Simulation summary

PBE predicts that a sheet of SnGeTe4 has a WF of 5.05 eV.
PBE predicts that a two-dimensional crystal of TaWS4 has a WF of 5.89 eV.
PBE predicts that a two-dimensional crystal of niobium dioxide (NbO2) has a WF of 7.04 eV.
PBEsol predicts that a two-dimensional crystal of PdNb2S6 has a WF of 5.68 eV.
PBE predicts that a two-dimensional crystal of Pb2CrWTe6 has a WF of 4.74 eV.
BLYP predicts that a two-dimensional crystal of WNbTe4 has a WF of 4.67 eV.
PBE gives a two-dimensional crystal of NbSeTe (on the lattice of ReSeTe) a WF of 4.84 eV.
revPBE predicts that a sheet of WSe2 (remark: doubtful) has a WF of 4.37 eV.
RPBE predicts that a two-dimensional crystal of WPt2Te6 has a WF of 3.91 eV.
PBE predicts that a two-dimensional crystal of TaMoSe4 has a WF of 5.41 eV.
LDA predicts that a two-dimensional crystal of titanium(III) oxychloride (TiOCl) has a WF of 5.39 eV.
PBE predicts that a two-dimensional crystal of ScTaSe2Te2 has a WF of 5.00 eV.
PBEsol predicts that a two-dimensional crystal of Fe2SbCl (remark: doubtful) has a WF of 4.94 eV.
r2SCAN gives a two-dimensional crystal of copper(II) oxide (CuO) a WF of 4.99 eV.
revPBE gives a two-dimensional crystal of ReSSe (remark: doubtful) a WF of 4.05 eV.
MS2 gives a two-dimensional crystal of tungsten telluride (WTe2) a WF of 4.56 eV.
LDA gives a two-dimensional crystal of GeSc2S2Te2 (-1% biaxial strain in its plane) (remark: doubtful) a WF of 5.67 eV.
PBEsol gives a two-dimensional crystal of niobium diselenide (NbSe2) (+1% uniaxial strain along a shortest lattice vector) a WF of 5.59 eV.
PBEsol predicts that a two-dimensional crystal of FeNiO4 has a WF of 7.25 eV.
PBEsol gives a two-dimensional crystal of SnSeTe (remark: doubtful) a WF of 5.29 eV.
rev-vdW-DF2 predicts that a sheet of MoReSe4 has a WF of 4.48 eV.
PBEsol predicts that a sheet of SnSe2 has a WF of 5.69 eV.
LDA predicts that a sheet of HfVS4 (+0.8% uniaxial strain in its plane, at right angles to a shortest lattice vector) has a WF of 5.95 eV.
PBEsol predicts that a two-dimensional crystal of PdTaNbS6 (+2% biaxial strain in its plane) has a WF of 5.63 eV.
LDA gives a sheet of FeI2 a WF of 5.19 eV.
PBE gives a two-dimensional crystal of tantalum nickel selenide (Ta2NiSe5) (+1.5% biaxial strain in its plane) a WF of 5.04 eV.
PBE+rVV10L predicts that a two-dimensional crystal of chromium diselenide (CrSe2) has a WF of 5.55 eV.
RPBE predicts that a two-dimensional crystal of Cr3S4 has a WF of 5.17 eV.
LDA predicts that a sheet of NbWS2Se2 (-1.5% biaxial strain in its plane) (remark: doubtful) has a WF of 6.01 eV.
LDA gives a two-dimensional crystal of IrAsI (-1.5% biaxial strain in its plane) (remark: doubtful) a WF of 4.61 eV.
PBEsol gives a sheet of Cr3CoS4Br4 (+2.4% uniaxial strain along a shortest lattice vector, other dimensions held) a WF of 5.83 eV.
PBEsol gives a two-dimensional crystal of CuCdAsBr (on the lattice of CuZnAsBr) a WF of 4.99 eV.